{"compound": "orthorhombic CoYLa", "space_group": "Immm", "system": "uniaxial [100] strain of +0.8%", "method": "mTASK", "density of states within about 0.2 eV of the Fermi level [states/eV per atom]": 0.691}
{"compound": "IrNiSn4", "space_group": "P4/mmm", "method": "LDA", "density of states within about 0.2 eV of the Fermi level [states/eV per atom]": 0.357}
{"compound": "monoclinic VTaSi4", "space_group": "Cm", "method": "WC", "density of states within about 0.2 eV of the Fermi level [states/eV per atom]": 0.583}
{"compound": "tetragonal Pd5LaP", "space_group": "P4/mmm", "method": "r2SCAN+SOC", "density of states within about 0.2 eV of the Fermi level [states/eV per atom]": 0.410}
{"compound": "hexagonal SnCu3", "space_group": "P6_3/mmc", "system": "+2% equibiaxial strain in (0001)", "method": "LDA", "density of states within about 0.2 eV of the Fermi level [states/eV per atom]": 0.274, "mean in-plane stress, positive in tension [GPa]": 3.263}
{"compound": "hexagonal OsY", "space_group": "P6_3/mmc", "method": "r2SCAN", "density of states within about 0.2 eV of the Fermi level [states/eV per atom]": 0.368, "mean Fermi velocity [10⁵ m/s]": 7.576, "Drude plasma energy (mean over directions) [eV]": 5.441, "Drude plasma energy (in the basal plane) [eV]": 2.581, "Drude plasma energy (along c) [eV]": 8.689, "resistivity times mean free path, ρλ (mean over directions) [10⁻¹⁶ Ω m²]": 15.38}
{"compound": "trigonal Sc3As2S", "space_group": "P-3m1", "method": "r2SCAN", "density of states within about 0.2 eV of the Fermi level [states/eV per atom]": 0.299}
{"compound": "tetragonal TiHf3C2N2", "space_group": "P4/mmm", "method": "r2SCAN", "density of states within about 0.2 eV of the Fermi level [states/eV per atom]": 0.245}
{"compound": "orthorhombic Sc2Si", "space_group": "Cmcm", "method": "optB88-vdW", "density of states within about 0.2 eV of the Fermi level [states/eV per atom]": 0.640}
{"compound": "rhombohedral SnSc2C", "space_group": "R-3m", "method": "LDA", "density of states within about 0.2 eV of the Fermi level [states/eV per atom]": 0.388, "mean Fermi velocity [10⁵ m/s]": 5.012}
{"compound": "tetragonal ZrTi4N4", "space_group": "I4/m", "system": "-3% equibiaxial strain in (001)", "method": "PBEsol", "remark": "doubtful: the average over energy may be far from the value at the Fermi level itself, and can even change the other way", "density of states within about 0.2 eV of the Fermi level [states/eV per atom]": 0.476}
{"compound": "cubic AgPdYMg", "space_group": "F-43m", "method": "PBEsol", "density of states within about 0.2 eV of the Fermi level [states/eV per atom]": 0.625, "mean Fermi velocity [10⁵ m/s]": 6.178, "shear modulus (Hill average) [GPa]": 20.52, "Young's modulus (Hill average) [GPa]": 57.03, "Drude plasma energy (mean over directions) [eV]": 6.030, "resistivity times mean free path, ρλ (mean over directions) [10⁻¹⁶ Ω m²]": 9.292}
{"compound": "orthorhombic Cr3TiW2", "space_group": "Amm2", "method": "MS1", "density of states within about 0.2 eV of the Fermi level [states/eV per atom]": 0.519}
{"compound": "trigonal PbAuAs", "space_group": "P3m1", "method": "r2SCAN+rVV10", "density of states within about 0.2 eV of the Fermi level [states/eV per atom]": 0.178}
{"compound": "monoclinic Sn5GeSi3C", "space_group": "Cm", "system": "-3% equibiaxial strain in (001)", "method": "HSE12", "density of states within about 0.2 eV of the Fermi level [states/eV per atom]": 0.023, "energy relative to the unstrained cell [meV/atom]": 19.60, "mean in-plane stress, positive in tension [GPa]": -4.361}
{"compound": "cubic GaAg3", "space_group": "Pm-3m", "system": "-0.8% equibiaxial strain in (111)", "method": "HSE06", "density of states within about 0.2 eV of the Fermi level [states/eV per atom]": 0.278, "mean Fermi velocity [10⁵ m/s]": 12.91, "energy relative to the unstrained cell [meV/atom]": 1.152, "mean in-plane stress, positive in tension [GPa]": -1.385}
{"compound": "tetragonal FeZnSb", "space_group": "P4/nmm", "method": "optB86b-vdW", "density of states within about 0.2 eV of the Fermi level [states/eV per atom]": 0.681}
{"compound": "monoclinic SnAu5", "space_group": "C2", "method": "HSE06", "density of states within about 0.2 eV of the Fermi level [states/eV per atom]": 0.222}
{"compound": "L21 AlNi2Ta", "system": "+1% equibiaxial strain in (001)", "method": "PBEsol", "density of states within about 0.2 eV of the Fermi level [states/eV per atom]": 0.585, "mean Fermi velocity [10⁵ m/s]": 3.553, "energy relative to the unstrained cell [meV/atom]": 1.194, "mean in-plane stress, positive in tension [GPa]": 1.575}
{"compound": "tetragonal SnCuBaGe2", "space_group": "I4mm", "method": "LDA", "density of states within about 0.2 eV of the Fermi level [states/eV per atom]": 0.288}
{"compound": "orthorhombic AlCuNi", "space_group": "Cmcm", "system": "-1.2% equibiaxial strain in (010)", "method": "r2SCAN", "density of states within about 0.2 eV of the Fermi level [states/eV per atom]": 0.282, "energy relative to the unstrained cell [meV/atom]": 3.458, "mean in-plane stress, positive in tension [GPa]": -4.107}
{"compound": "Nb2S3Se", "space_group": "Pm", "method": "r2SCAN+D3(BJ)", "density of states within about 0.2 eV of the Fermi level [states/eV per atom]": 0.760}
{"compound": "tetragonal Ti2Ta2GeSi", "space_group": "P4mm", "system": "+0.75% shear deformation between [110] and [001]", "method": "LDA", "density of states within about 0.2 eV of the Fermi level [states/eV per atom]": 0.550, "energy relative to the unstrained cell [meV/atom]": 0.222, "shear stress [GPa]": 0.639}
{"compound": "monoclinic Hf3Se4Te2", "space_group": "C2/m", "method": "rVV10", "density of states within about 0.2 eV of the Fermi level [states/eV per atom]": 0.110, "shear modulus (Hill average) [GPa]": 20.14, "Young's modulus (Hill average) [GPa]": 49.70, "Poisson's ratio (Hill average)": 0.234}
{"compound": "tetragonal CuW5", "space_group": "P4/mmm", "system": "constrained to the Nb5Cu lattice", "method": "LDA", "density of states within about 0.2 eV of the Fermi level [states/eV per atom]": 0.658}
{"compound": "rhombohedral Sn4PdCo2", "space_group": "R-3m", "system": "(0001) biaxial strain, ε∥ = +2.25%, ε⊥ = 0", "method": "AM05", "density of states within about 0.2 eV of the Fermi level [states/eV per atom]": 0.680}
{"compound": "Ni2CuAl", "space_group": "P4/mmm", "method": "WC", "density of states within about 0.2 eV of the Fermi level [states/eV per atom]": 0.265, "mean Fermi velocity [10⁵ m/s]": 4.275}
{"compound": "tetragonal ScY2AgC", "space_group": "P4/mmm", "system": "constrained to the MgY2ScC lattice", "method": "r2SCAN", "density of states within about 0.2 eV of the Fermi level [states/eV per atom]": 1.088}
{"compound": "tetragonal Al3CoCr2", "space_group": "P4/mmm", "method": "r2SCAN", "remark": "not the ground state", "density of states within about 0.2 eV of the Fermi level [states/eV per atom]": 0.365, "spin polarisation near the Fermi level [%]": -40.61, "largest spin moment on one atom [μB]": 2.687}
{"compound": "epsilon-SnAg3", "system": "(001) biaxial strain, ε∥ = +2%, ε⊥ = 0", "method": "HSE06", "density of states within about 0.2 eV of the Fermi level [states/eV per atom]": 0.214, "energy relative to the unstrained cell [meV/atom]": 8.256, "mean in-plane stress, positive in tension [GPa]": 3.182}
{"compound": "fluorite-type Sn2Pt", "method": "HSE06", "density of states within about 0.2 eV of the Fermi level [states/eV per atom]": 0.267, "mean Fermi velocity [10⁵ m/s]": 10.68}
{"compound": "hexagonal Sn2AgIrMg4", "space_group": "P-6m2", "method": "optB88-vdW", "density of states within about 0.2 eV of the Fermi level [states/eV per atom]": 0.255}